First-principles data

We ran r²SCAN on Nowotny–Juza LiCdAs and found that its shear modulus μ is 33.8 GPa, its elastic modulus (E) is 83.6 GPa, its Poisson ratio (ν) is 0.23, its density ρ is 5.21 g/cc, its incompressibility K is 52.5 GPa and its universal anisotropy index (5G_V/GR + KV/KR − 6) is 0.07.